1. trigonal Mg2NiO3(11-20) surface (No. 164), thickness t = 4.5 Å: DFT (PBEsol) surface energy σ 2.06 J m⁻²
2. orthorhombic K2Pd3Te4(001) surface (No. 69), thickness t = 20.2 Å: HSEsol E_vac − E_VBM 4.02 eV
3. CaHe2ZrF6 (Fm-3m), neutral Ca vacancy, 40-atom cell: DFT (r2SCAN) (remark: doubtful: the cell's symmetry or starting geometry may have kept it from a lower structure) average nearest-neighbor outward relaxation at the defect site 0.025 Å, largest host-atom relaxation distance 0.035 Å
4. HfTi6SiC4 (P-6m2), neutral Ti vacancy (site 3 of 3), 48-atom cell: optB88-vdW mean density of states in a window of roughly ±0.4 eV centred on E_F 0.463 states/eV per atom
5. Cu2FeSiSe4 (Fmm2), neutral Se vacancy (site 1 of 2), 32-atom cell: DFT (PBEsol) average nearest-neighbor outward relaxation at the defect site -0.676 Å, largest host-atom relaxation distance 1.008 Å
6. Lu3Au5 (P-62m): PET-OMAD-S (machine-learned potential) shear modulus (VRH average) 40.25 GPa, Young's modulus E in the Hill approximation 106.6 GPa, C11 167.7 GPa, C12 84.29 GPa, C13 78.65 GPa, C33 112.9 GPa
7. monoclinic Ba6NO3F2 (No. 12), neutral Ba vacancy (site 2 of 2), 36-atom supercell: r2SCAN+D4 mean density of states in a window of roughly ±0.4 eV centred on E_F 0.137 states/eV per atom
8. rhombohedral Hf2Ti3Al2C3 (No. 166), Ta at the Ti position (3-fold site), 1 out of 12: DFT (PBEsol) substitutional energy 0.06 eV
9. orthorhombic HfPdAu2 (No. 59), neutral Au vacancy, 32-atom cell, chemical potentials of the pure elements: optPBE-vdW (remark: doubtful: it includes the strain energy of another functional's geometry) energy of formation 1.38 eV
10. Y3PtIn3Sn2, (10-10) film, about 13 Å thick (on the ordered crystal's own axes), with Si for the outermost Sn: DFT (PBEsol) work function φ 3.32 eV
11. monoclinic In6NP3As2 (No. 8), neutral N-on-P antisite (site 2 of 3), 36-atom supercell: DFT (r2SCAN) average nearest-neighbor outward relaxation at the defect site -0.297 Å, largest host-atom relaxation distance 0.319 Å
12. cubic TaMn(110) surface (No. 221), thickness t = 10.7 Å: optPBE-vdW (remark: doubtful: it includes the strain energy of another functional's geometry) surface energy σ 3.02 J m⁻²
13. monoclinic Mg2Cd2SeTe3 (No. 5), neutral Mg-on-Cd antisite (next to 4 Te), 32-atom supercell: DFT (r2SCAN) calculated largest E_g near the Fermi energy 1.757 eV, calculated energy gap between occupied and unoccupied states 1.757 eV
14. Nb4VC5, (110) slab, around 9 Å thick, {321} surface in the parent cubic setting, substitutional Ta on the outermost Nb sites: hybrid DFT (HSE06) work function φ 3.64 eV
15. monoclinic PdNb2Te6 (No. 12), two-dimensional (2D) nanosheet, 1 monolayer: r2SCAN+D3(BJ)-ATM energy of cleavage 0.34 J m⁻²
16. cubic CaAu7 (No. 225), neutral Ca-on-Au antisite (next to 12 Au), 32-atom supercell: DFT (PBEsol) mean density of states in a window of roughly ±0.4 eV centred on E_F 0.334 states/eV per atom